With r2SCAN with HSE06 band edges, we obtain for a Ca self-interstitial (Ca_i) in monoclinic calcium metavanadate (C2/m) (in the growth that favours it most) (remark: further charges may be stable) a defect formation energy at mid-gap of -0.30 eV.
Calculations on tetragonal bismuth copper selenium oxide (P4/nmm) with r2SCAN+SOC (remark: The undoped crystal's own electrons and holes change the coefficient by 10 μV/K or more up to 10¹⁸ per cm³ at 300 K, up to 10²⁰ at 600 K and up to 10²⁰ at 900 K, and the second set's often at heavier doping and lower temperature too. Those values, of which some even have their sign reversed, hang on the gap, and on giving electrons and holes the same relaxation time. r2SCAN usually makes a gap too narrow. HSE06 gives these bands a gap of 0.72 eV) yield an undoped c-axis Seebeck coefficient at 900 K of -77 uV/K.
With r2SCAN with HSE06 band edges, we obtain for H in an interstitial position (H_i) in monoclinic dibarium trisilicate (P21) (in the growth that favours it most) a defect formation energy at mid-gap of 0.85 eV.
Calculations on Se66Sb34 glass with r2SCAN+rVV10 yield a mean coordination of 2.405 and an average nearest-neighbor bond length of 2.593 Å.
With HSE06+D3, we obtain for delafossite CuFeO2 (R-3m) a calculated E_gap of 1.82 eV. Measurements on CuFeO2 (R-3m) find a band gap of 1.5 eV (delafossite, indirect, approximate).
Calculations on a N atom occupying an O lattice site (N_O) in beta-tin(II) tetraborate (site 4b at 0.22 0.87 0.27, in the growth that favours it most) with r2SCAN with HSE06 band edges (remark: further charges may be stable) yield a defect formation energy at mid-gap of 0.64 eV.
Calculations on the 197Au Mössbauer effect in trigonal Au2KCsTe2 (P-3m1) with r2SCAN+rVV10 yield an Au quadrupole splitting of 4.24 mm/s, an EFG tensor eigenvalue Vzz for Au of 40.0 ×10²¹ V/m² and a ηQ(Au) of 0.00.
With r2SCAN+SOC, we obtain for tetragonal Al2Pt9Ni (P4/mmm) a MAE per unit volume of 0.72 MJ/m³ and a magnetocrystalline anisotropy (MCA) of 0.79 meV per magnetic atom.
Calculations on hole transport in monoclinic lutetium dititanate (C2/m) with HSE06+SOC yield an absolute Seebeck coefficient S(T = 600 K) at doping level N = 1e+18 cm⁻³ of 769 uV/K, an absolute Seebeck coefficient S(T = 600 K) at doping level N = 1e+19 cm⁻³ of 571 uV/K, an absolute Seebeck coefficient S(T = 600 K) at doping level N = 1e+20 cm⁻³ of 374 uV/K and an absolute Seebeck coefficient S(T = 600 K) at doping level N = 1e+21 cm⁻³ of 189 uV/K.
Calculations on the 193Ir Mössbauer effect in tetragonal Ir2Rh5Fe (I4/mmm) with DFT (r2SCAN) yield an Ir quadrupole splitting of 0.22 mm/s, an EFG tensor eigenvalue Vzz for Ir of 1.41 ×10²¹ V/m² and a ηQ(Ir) of 0.00.
Calculations on triclinic In2MnSeS3 (P1) with r2SCAN+rVV10 yield a one-dimensional rms displacement of Mn atoms at 0 K of 0.052 Å, a one-dimensional rms displacement of In atoms at 0 K of 0.043 Å, a one-dimensional rms displacement of Se atoms at 0 K of 0.046 Å and a one-dimensional rms displacement of S atoms at 0 K of 0.055 Å.
With hybrid DFT (HSE06), we obtain for Cu in an interstitial position (Cu_i) in O60Sc40 glass (remark: this method missed its lab check; a learned potential made the glass) a σ of the vertical level E − EV over sites, q = +3 → +2 of 0.23 eV.